compound	system	method	remark	result
a regular O atom (as a self-trapping site) near the interface of amorphous HfO2 on amorphous SiO2	1.1 Å into the amorphous HfO2 from interface 1, at a site bonded to 2 Hf	HSE06	one site in one model; the glass itself may hold the carrier; this method missed its lab check	Fermi level above the amorphous HfO2 VBM at which charge states +2 and 0 have equal formation energy 0.35 eV; trap level (+2/0) below EC of a-HfO2 5.20 eV; Fermi level above the amorphous SiO2 VBM at which charge states +2 and 0 have equal formation energy 1.17 eV; trap level (+2/0) below EC of a-SiO2 6.30 eV
O vacancy near the amorphous HfO2/amorphous Al2O3 interface	distance to interface 1 = 4.1 Å, in a-HfO2, Hf coordination number 3	HISS	one site in one model; the glass itself may hold the carrier; the same calculation in HSE06 missed its lab check	Fermi level above the amorphous HfO2 VBM at which charge states 0 and -1 have equal formation energy 5.61 eV; Fermi level above the amorphous HfO2 VBM at which charge states -1 and -2 have equal formation energy 5.78 eV